Simulation summary

r²SCAN run on Si: silicon with 1 Cu and 1 Li added, in charge state +1, structure 77b141 finished: energy change from the start = -3.01 eV
PBEsol run on HfO2: polar orthorhombic HfO2 with 2 H added, in charge state +2, structure 782548 finished: energy change from the start = -0.72 eV